{"compound": "monoclinic In6Ga2Bi (010) surface", "space_group": "C2/m", "system": "4.7 Å thin film", "method": "DFT-LDA", "remark": "doubtful: it includes the strain energy of another functional's geometry", "E_surf [J/m²]": 0.50}
{"compound": "tetragonal NaMg2AlS4 (100) surface", "space_group": "I-42m", "system": "15.0 Å thin film", "method": "WC", "remark": "doubtful: it includes the strain energy of another functional's geometry", "E_surf [J/m²]": 0.78}
{"compound": "monoclinic CaYAgS3 (010) surface", "space_group": "P21/m", "system": "7.8 Å thin film", "method": "HSEsol", "remark": "doubtful: it includes the strain energy of another functional's geometry", "E_surf [J/m²]": 0.77}
{"compound": "Au3Cu", "space_group": "P63/mmc", "system": "(10-11) surface, 10.1 Å film", "method": "EAM (force field)", "E_surf [J/m²]": 1.49}